First-principles data

Ca4InN (Cmcm, orthorhombic) by r2SCAN+rVV10 -> formation energy -0.72 eV/atom